DFT results

ordered Rb₀.₇₅K₀.₂₅AlF₄ [P4̄, tetragonal] was studied in r2SCAN, where its calculated density equals 2.95 g/cc and its cohesive energy Ec equals 4.90 eV/atom.
BeFe₁₄Th₃ [P6̄2m, hexagonal] was studied in r2SCAN with spin-orbit coupling, self-consistent, where its K (self-consistent r2SCAN+SOC) equals 2.82 MJ/m³ and its E_MCA per magnetic atom (self-consistent r2SCAN+SOC) equals 0.342 meV.
Within derived from the RPA on formation and cohesion (on r2SCAN's orbitals), CuF₆Ta [I4/m, tetragonal] is found to have a RPA formation energy per F atom of -3.66 eV.
Within r2SCAN, Co₃RhSi₂ [P3̄m1, trigonal] is found to have a volume of 11 Å³/atom.
The (100) facet of Al₃Mn₄Si₅ [P4mm, tetragonal] was studied in r2SCAN, where its surface energy σ equals 1.4 J/m^2.
Within r2SCAN+rVV10, Li4MnTe3 [P-3m1] is found to have a calculated density of 3.93 g/cc, an E_compound − E_competing phases of 35 meV atom⁻¹ and a cohesive energy Ec of 3.17 eV/atom.
Within HSE06, BeN₄Si₂Zn [I4̄, tetragonal] is found to have a HSE06 bulk modulus of 226 GPa, a G_HSE06 of 151 GPa and a Young's modulus calculated with HSE06 of 370 GPa.
NiTe₅Zn₃ [Pbam, orthorhombic] was studied in r2SCAN+rVV10 (remark: the magnetic order is undecided), where its net magnetic moment μ equals 0.0 μ_B/atom.